[HSE06-D3//r2SCAN+rVV10] H₂O adsorbed on Si-CH₃-terminated a-SiO₂ (4.1 Si-CH₃ nm⁻²), coverage 0.69 × 10¹⁴ cm⁻², molecular state (remark: not checked against measurements; one small patch, and a learned potential made the glass): adsorption energy (negative if bound) = -0.41 eV